revPBE gives the (100) surface of K2S3 in Cmc21 (10.7 Å film) (remark: doubtful: it includes the strain energy of another functional's geometry) a surface energy σ of 0.17 J/m².

DFT (PBE) gives a ZnFeTe2(11-20) slab in P-3m1 (4.2 Å film) (remark: doubtful: it includes the strain energy of another functional's geometry) a surface energy σ of 0.19 J/m².

WC gives the (010) surface of Nb2AsP in Pc (14.3 Å film) (remark: doubtful: it includes the strain energy of another functional's geometry) a surface energy σ of 2.16 J/m².

optB88-vdW predicts that a SrZn2As2(11-20) slab in P-3m1 (4.3 Å film) (remark: doubtful: it includes the strain energy of another functional's geometry) has a surface energy σ of 0.73 J/m².

DFT (PBE) gives the (010) surface of In2Al3PAs4 in Imm2 (4.1 Å film) (remark: doubtful: it includes the strain energy of another functional's geometry) a surface energy σ of 0.54 J/m².

DFT (PBE) predicts that an ilmenite ZnSnO3(0001) slab (19.1 Å film) has a surface energy σ of 0.34 J/m².

r2SCAN meta-GGA predicts that the (11-20) surface of HfMoN2 in P-6m2 (4.4 Å film) has a surface energy σ of 2.51 J/m².

DFT (PBEsol) predicts that a CaHfPt2(010) slab in Amm2 (8.5 Å film) (remark: doubtful: it includes the strain energy of another functional's geometry) has a surface energy σ of 1.59 J/m².

PBEsol+D3 gives an AlSb(110) slab (8.8 Å film) (remark: doubtful: it includes the strain energy of another functional's geometry) a surface energy σ of 0.78 J/m².

DFT (PBE) predicts that the (11-20) surface of InAlPSb in R3m (8.6 Å film) has a surface energy σ of 0.52 J/m².

MACE-MPA-0 (machine-learned potential) gives the (11-20) surface of Pb4SnSe3Te2 in R3m (4.5 Å film) a surface energy σ of 0.14 J/m².

r2SCAN meta-GGA gives the (11-20) surface of InGaAs2 in P3m1 (8.3 Å film) a surface energy σ of 0.49 J/m².

revPBE gives a Rb2CO3(10-11) slab in P63/mcm (6.1 Å film) (remark: doubtful: it includes the strain energy of another functional's geometry) a surface energy σ of 0.06 J/m².

DFT (PBEsol) gives a vacancy-ordered double perovskite Cs2SnBr6(111) slab (12.5 Å film) a surface energy σ of 0.06 J/m².

DFT (PBEsol) gives a Bi2O2Se(100) slab in I4/mmm (5.8 Å film) a surface energy σ of 0.85 J/m².

MACE-MPA-0 (machine-learned potential) predicts that an AlNbN2(11-20) slab in R-3m (5.7 Å film) has a surface energy σ of 2.02 J/m².

RPBE gives a CoCu5(001) slab in P2/m (12.4 Å film) (remark: doubtful: it includes the strain energy of another functional's geometry) a surface energy σ of 1.51 J/m².

PET-OMAD-S (machine-learned potential) predicts that an orthorhombic CV2(010) slab (8.5 Å film) has a surface energy σ of 3.47 J/m².

optB86b-vdW gives a Mo(110) slab (11.2 Å film) (remark: doubtful: it includes the strain energy of another functional's geometry) a surface energy σ of 3.21 J/m². In the lab, Mo (Im-3m) shows a mean surface energy of 1.96 J/m² (solid-vapor, at the melting point).

DFT (PBE) predicts that a ScNbGa2(110) slab in P4/mmm (8.2 Å film) (remark: doubtful: it includes the strain energy of another functional's geometry) has a surface energy σ of 1.13 J/m².

DFT (PBEsol) predicts that the (11-20) surface of Nb2CN in R-3m (7.8 Å film) has a surface energy σ of 2.96 J/m².

PET-OMat-S (machine-learned potential) predicts that an YCo2B2(101) slab in I4/mmm (6.6 Å film) has a surface energy σ of 2.37 J/m².

PET-MAD-S 1.6 (machine-learned potential) gives an Ir3Pt(0001) slab in P63/mmc (6.7 Å film) a surface energy σ of 2.19 J/m².

DFT (PBE) gives a NbGe2(001) slab in I4/mmm (17.0 Å film) (remark: doubtful: it includes the strain energy of another functional's geometry) a surface energy σ of 1.15 J/m².